Simulation summary

* InGaZnO₄ in P2/m, #10, O–Si complex (Oᵢ–Si_{Ga}), Ga and Zn ordered in rows, charge 0, spin 1/2, about C1 symmetry, nucleus: O with 2 Ga at 1.86 to 2.10 Å and 2 Zn at 1.93 to 2.01 Å, 4.61 Å from the atom with the most spin: PBEsol on HSE06 geometries (remark: this charge is never the stable one) a_iso(¹⁷O) -8.18 MHz, electron–nuclear dipolar coupling constant T for ¹⁷O (A∥ = A_iso + 2T) -5.32 MHz, C_Q(¹⁷O) -1.85 MHz, atomic spin population (Voronoi partitioning) 0.031 electrons
* gas-phase DEA reaction AlCl(SH) + e⁻ → Al(SH)⁻ + Cl: B2GP-PLYP-D3(BJ)//ωB97X-D3(BJ) (remark: not checked against measurements) 0 K thermochemical limit for the reaction 3.05 eV
* HfCp(NMe2)3 adsorbed on Si(110), with one H on each top Si atom, coverage 0.80 per nm², intact: rev-vdW-DF2//r2SCAN+rVV10 (remark: not checked against measurements) E_slab+ads − E_slab − E_ads,free -0.59 eV
* reaction RhCp(CO)2* → Rh(cyclo[CCHCHCHCH])(CO)2* + H* on Rh(111) precovered with 5.7 CO per nm², 1.57 nm² of surface per periodic cell: RPBE//rev-vdW-DF2 (remark: the barrier may be too high, as the path starts above the reactants' lowest state) reaction barrier measured from the adsorbed reactant 1.42 eV, E_a,rev (from separately adsorbed products) 1.15 eV, apparent activation energy relative to the gas-phase reactant 0.31 eV
* CoSi₂ in Fm3̄m, #225, substrate-free layer, 0.71 nm thick, parallel to the (100) plane, 5 atomic layers, Si-terminated on both sides, ordered N adlayer of 7.1 atoms/nm² on the top surface, T = 300 K, transport along [011], projected onto atomic spheres: r2SCAN relative contribution of adsorbed nitrogen to the ballistic conductance 2.3 %, relative contribution of atomic layer 1 from the top (silicon) to the ballistic conductance 4.6 %, relative contribution of atomic layer 2 from the top (cobalt) to the ballistic conductance 16.7 %, relative contribution of atomic layer 3 from the top (silicon) to the ballistic conductance 6.2 %, relative contribution of atomic layer 4 from the top (cobalt) to the ballistic conductance 44.1 %, relative contribution of atomic layer 5 from the top (silicon) to the ballistic conductance 26.1 %
* amorphous Si3N4 with 4.3 NH2 and 4.3 NH per nm², reaction NH2* + benzaldehyde → N=C7H6* + H2O, 1.16 nm² cell, gas at 10 Pa: transition-state theory on ωB97M-V//r2SCAN+rVV10 (remark: r2SCAN+rVV10 missed its lab check on sticking probabilities; its edge-sharing tetrahedra may be unusually reactive; one patch of a glass that a learned potential made; the saddle may be that of another motion; the slab has a lower form; with estimated vibrations) log10 of the rate constant from the adsorbed state in s⁻¹ at 250 °C -6.5
* perovskite cell of 8 BaTiO₃ units with 1 of its titanium atoms replaced by tin, R3m phase, no external stress, a ≤ b ≤ c in pseudocubic notation: r2SCAN+rVV10 (remark: not checked against measurements; the cell is polar, so this may be a frozen ferroelectric's response; includes local shifts around the defects) ionic dipole moment per unit volume from formal charges 19.6 μC/cm2
* the aqueous cleavage of the Ti-N bond of Ti(OOH)(OH)2-NHTi(OH)3 (a cluster model of titanium nitride in peroxide) by F⁻, 3 further explicit waters, etchant at 1 mol/L, a path on which the metal first binds the new group: LC-ωPBE-D3(BJ)/SMD//B3LYP-D4 (remark: this method missed its lab check; the metal has fewer neighbors than in many solids, so may react far more easily than its film; the metal may hold too few waters; ωB97M-V's barriers on metals are below measured ones; forms with a further bridge, which can be much lower, were left out) effective activation Gibbs energy at 25 °C (maximum rise above the lowest preceding minimum, reactants included) 36.4 kJ mol⁻¹, log10 of the per-bond transition state theory rate in s⁻¹ at 25 °C in 1 M etchant 6.4
* gaseous CoCp(CO)(PH3), name: carbonyl(cyclopentadienyl)(phosphine)cobalt: ωB97X-D3(BJ) zero-point energy correction 3.338 eV
* electron-impact ion-pair formation from gas-phase IrOCl₂ giving IrCl₂⁺ and O⁻: r2SCAN-D4//ωB97X-D3(BJ) (remark: not checked against measurements) 0 K thermochemical limit for the reaction 12.88 eV
* Ni(iPr-amd) adsorbed on Ni-terminated δ-Ni2Si(100) (axes b < a < c), iPr-amd: N,N'-diisopropylacetamidinate: rev-vdW-DF2 shortest adsorbate-to-substrate Ni–Si bond distance 2.31 angstrom, shortest bond between an Ni atom of the adsorbate and an Ni atom of the surface 2.39 angstrom, shortest adsorbate-to-substrate N–Si bond distance 1.93 angstrom, shortest adsorbate-to-substrate N–Ni bond distance 2.04 angstrom, max. C-C bond length (adsorbate) 1.54 angstrom, d_Ni–N of the adsorbed species 1.93 angstrom
* bare Si(001)-2×1 surface with one Ge atom occupying the closest equivalent top-layer position that has no bond to the site, reaction SiH3CH3(g) → SiH2CH3* + H* (dissociative adsorption) at the two atoms of one dimer (bare Si and bare Si), cell cross-section 2.36 nm² parallel to the surface: HSE06-D3(BJ)//r2SCAN+rVV10 (remark: not checked against measurements) E_ads before reaction (negative = bound) -0.77 eV, reaction energy from separated reactants to product -2.40 eV
* dissociation of adsorbed CCN into C2* and N* on Si-terminated Mo₃Si(110): harmonic transition-state theory on rev-vdW-DF2 (remark: this method missed its lab check on barriers) log10 of the forward rate constant in s⁻¹ at 200 °C 2.5, log10 of the forward rate constant in s⁻¹ at 300 °C 4.3, log10 of the forward rate constant in s⁻¹ at 400 °C 5.6, base-10 logarithm of the per-site reverse rate constant in s⁻¹ at 300 °C and unit coverages 3.2
* gas-phase dissociation GaMe(nBu) → GaMe + nBu: CCSD(T)//ωB97X-D3(BJ) (remark: not checked against measurements) BDE at 0 K 1.23 eV
* single W vacancy in suspended monolayer 2H-WS₂ subjected to 2% equibiaxial tension: dielectric-dependent range-separated hybrid r2SCAN (remark: a charge is only barely stable; such values missed their lab check) E(1+/0) - E_VBM 0.05 eV, E_CBM - E(1+/0) 2.37 eV, (+1/0) transition level referenced to vacuum -6.27 eV
* free pair of neutral ruthenium and indium atoms, energies in the center-of-mass system, collision at zero impact parameter, lowest state found: scalar-relativistic r2SCAN (remark: not checked against measurements) internuclear separation at closest approach for E = 1 eV 1.991 angstrom, internuclear separation at closest approach for E = 3 eV 1.894 angstrom, internuclear separation at closest approach for E = 10 eV 1.711 angstrom, internuclear separation at closest approach for E = 30 eV 1.481 angstrom, internuclear separation at closest approach for E = 100 eV 1.200 angstrom, internuclear separation at closest approach for E = 300 eV 0.943 angstrom